{"formula": "Sr6YMn(BO3)6", "sg": "P-1", "case": "(3-10) surface, ending in 2 O over O", "xc": "r²SCAN+U", "outer atoms move out from slab middle (O) [Å]": -0.24}
{"formula": "RhY3Si3 (0 0 1) surface", "sg": "C2/m, No. 12", "case": "outermost layer Y, subsurface Rh", "xc": "r2SCAN meta-GGA", "work function [eV]": 2.8}
{"formula": "AgAlTeSe", "sg": "I212121", "case": "interstitial H, in the growth that favours it most", "xc": "r²SCAN+rVV10 with HSE06 band edges", "formation energy with Fermi level in mid gap [eV]": 1.76}
{"formula": "PbTeO3", "sg": "P41, No. 76", "case": "O interstitial (O(i))", "xc": "r²SCAN with HSE06 band edges", "remark": "further charges may be stable", "emission width at 300 K (hole capture at charge -2) [eV]": 0.61}
{"formula": "Sc3SiSe2 (1 3 1) surface", "sg": "C2/c, No. 15", "case": "outermost layer Sc3SiSe2, subsurface Sc3SiSe2", "xc": "r2SCAN meta-GGA", "outer atoms move out from slab middle (Se) [Å]": 0.13, "outer atoms move out from slab middle (Si) [Å]": 0.12}
{"formula": "Al11InO17 (0001) surface", "sg": "P63/mmc, No. 194", "case": "outermost layer a half-occupied layer of InO, subsurface Al, from the bulk band edges", "xc": "HSE06 hybrid DFT", "electron affinity [eV]": 1.4}
{"formula": "Cu2CoSnS4", "sg": "I-42m", "case": "(001) surface, ending in half a plane of Cu over 2 S", "xc": "r2SCAN meta-GGA", "tensile surface stress averaged over directions [N/m]": -0.2}
{"formula": "BeAg2SiSe4", "sg": "I-4, No. 82", "case": "Be-site Ni (Ni(Be)), in the growth that favours it most", "xc": "r²SCAN with HSE06 band edges", "formation energy with Fermi level in mid gap [eV]": 0.27}
{"formula": "La4CoSnBi", "sg": "Cmcm", "case": "(110) surface, ending in half a plane of Co over Bi", "xc": "r2SCAN meta-GGA", "work function [eV]": 3.2}
{"formula": "Ca4Bi0.467As1.533O", "sg": "I4/mmm, No. 139", "case": "chemically disordered alloy", "xc": "r²SCAN+rVV10", "energy of formation [eV per atom]": -1.9}
{"formula": "CuYBaSe3", "sg": "Cmcm, No. 63", "case": "Se monovacancy (V(Se)), site 8f at 0 0.36 0.56", "xc": "r²SCAN+rVV10 with HSE06 band edges", "remark": "further charges may be stable", "unpaired electrons (charge +2)": 0.00, "unpaired electrons (charge +1)": 1, "unpaired electrons (charge 0)": 0.00}
{"formula": "chalcopyrite ZnGeP2", "sg": "I-42d", "case": "Fe on Zn's site", "xc": "r²SCAN with HSE06 band edges", "unpaired electrons (charge +1)": 5, "unpaired electrons (charge 0)": 4, "unpaired electrons (charge -1)": 3}
{"formula": "InGa3N4", "sg": "P3m1", "case": "Mg on In's site", "xc": "DD-RSH-CAM", "remark": "further charges may be stable", "transition level above valence band (0/-1) [eV]": 0.60, "transition level below conduction band (0/-1) [eV]": 1.48}
{"formula": "Ga3Pt2 (10-10) surface", "sg": "P-3m1, No. 164", "case": "outermost layer PtGa, subsurface PtGa", "xc": "r2SCAN meta-GGA", "work function [eV]": 4.6}
{"formula": "GaFeGe", "sg": "Fddd, No. 70", "case": "neutral Fe monovacancy (V(Fe)), Fe-rich", "xc": "r2SCAN meta-GGA", "unrelaxed formation energy [eV]": 1.24, "change of net moment [μB]": 1.4}
{"formula": "B2 AlRu", "sg": "Pm-3m, No. 221", "case": "dilute solid solution of silicon", "xc": "r2SCAN meta-GGA", "remark": "it replaces Al", "heat of solution at saturation [eV]": -0.02, "change of volume [Å³ per solute atom]": -2.4}
{"formula": "HfZrO4", "sg": "Pc", "case": "La on Hf's site next to W on Hf's site, an ordered alloy", "xc": "r2SCAN meta-GGA", "remark": "some electrons of La_Hf–W_Hf(-4) may be the host's own", "metastable transition level above valence band (-3/-4) [eV]": 4.17}
{"formula": "Rh2YSi2 (1 0 1) surface", "sg": "I4/mmm, No. 139", "case": "outermost layer a half-occupied layer of Y, subsurface Rh", "xc": "r2SCAN meta-GGA", "work function [eV]": 3.5}
{"formula": "(LaxBi1−x)2Sn2O7 (x = 0.1)", "sg": "Fd-3m, No. 227", "case": "chemically disordered alloy", "xc": "HSE06 hybrid DFT", "remark": "The cell didn't keep the structure that is given, since the atoms of one kind of site moved 0.35 Å together, so its values are those of a distorted form", "theoretical band gap with spin-orbit coupling [eV]": 3.60, "theoretical least direct gap [eV]": 4.50}
{"formula": "Tl3Dy5 (10-10) surface", "sg": "P63/mcm, No. 193", "case": "outermost layer DyTl, subsurface Dy", "xc": "r2SCAN meta-GGA", "work function [eV]": 3.6}
{"formula": "InGeS3", "sg": "P-31m, No. 162", "case": "S-site Cl (Cl(S))", "xc": "r²SCAN+rVV10 with HSE06 band edges", "remark": "further charges may be stable", "transition level above valence band (+1/-1) [eV]": 1.44, "transition level below conduction band (+1/-1) [eV]": 0.47}
{"formula": "BaGeSi3O9", "sg": "P-6c2, No. 188", "case": "Si-site Al (Al(Si))", "xc": "HSE06 hybrid DFT", "remark": "further charges may be stable", "transition level above valence band (0/-1) [eV]": 1.08, "transition level below conduction band (0/-1) [eV]": 4.91}
{"formula": "K3Zn2F7", "sg": "I4/mmm", "case": "Zn on K's site, site 4e at 0 0 0.18", "xc": "r²SCAN with HSE06 band edges", "emission width at 300 K (hole capture at charge -1) [eV]": 0.76}
{"formula": "ThAs", "sg": "Fm-3m", "case": "(111) surface, ending in As over Th", "xc": "r²SCAN+rVV10", "work function [eV]": 6.1}